First-principles data

HSE06 predicts that Bi7Ge6SbO24 (R3) has a magnetization M of 0.0 μB/atom. r2SCAN gives Co₁₅Ge₄Si₂₆ (C2/m, #12) a magnetization M of 0.0 μB/atom. r2SCAN+U predicts that CuNiP₂O₇ (C2, #5) has a magnetization M of 0.0 μB/atom. PBEsol gives Zr4Si5Se3 (P4mm) a magnetization M of 0.0 μB/atom. r2SCAN predicts that Sc₃B₅Sb (P6̄m2, #187) has a magnetization M of 0.0 μB/atom. HSE06 predicts that Ga₂₄NbB₇N₃₂ (P1, #1) (remark: the magnetic order is undecided) has a magnetization M of 0.0 μB/atom. r2SCAN gives LiTaWO₆ (P4₂nm, #102) a magnetization M of 0.0 μB/atom. r2SCAN predicts that Pt3Au2Hg2Cd4 (Cmmm) has a magnetization M of 0.0 μB/atom. r2SCAN+U predicts that YCu₃O₆ (I4₁/a, #88) has a magnetization M of 0.0 μB/atom. r2SCAN predicts that Li7Zn4InSi4S16 (P2) has a magnetization M of 0.0 μB/atom. r2SCAN gives Ga₇Al₉SiAs₁₅ (R3m, #160) a magnetization M of 0.0 μB/atom. r2SCANh gives TlBi₇Ga₁₅IrO₃₆ (P1, #1) (remark: the magnetic order is undecided) a magnetization M of 0.0 μB/atom. HSEsol predicts that Cs₅AsS₄F₂ (Amm2, #38) has a magnetization M of 0.0 μB/atom. r2SCAN predicts that PdPtCdPb (Cmcm, #63) has a magnetization M of 0.0 μB/atom. r2SCAN+U+rVV10 gives Pb₂NiF₆ (P3̄, #147) (remark: the magnetic order is undecided) a magnetization M of 0.2 μB/atom. r2SCAN predicts that Y₂Ge₂O₇ (C2/m, #12) has a magnetization M of 0.0 μB/atom. r2SCAN+rVV10 predicts that HgGaS₂Cl (I4̄2d, #122) has a magnetization M of 0.0 μB/atom. r2SCAN+U gives NiGeTeO₆ (P3̄1c, #163) a magnetization M of 0.0 μB/atom. r2SCAN+rVV10 gives AcSi₂ (I4₁/amd, #141) a magnetization M of 0.0 μB/atom. HSE06 gives BeAl₂Si₂C₄ (P6₃/mmc, #194) a magnetization M of 0.0 μB/atom. r2SCAN predicts that Be₃B₂N₄ (P6₃mc, #186) has a magnetization M of 0.0 μB/atom. r2SCAN predicts that CoNi₃Pt₂ (C2/m, #12) has a magnetization M of 0.8 μB/atom. r2SCAN gives Sc4ON3 (Pm-3m) a magnetization M of 0.0 μB/atom. r2SCAN gives NaGe₂ (C2/m, #12) a magnetization M of 0.0 μB/atom.